Calculations on the Ti-Co-Ni compound Ti₂CoNi in I4/mmm, no. 139 with DFT (r2SCAN) (remark: without LO-TO splitting) yield a highest optical phonon frequency at Γ of 302 cm^-1.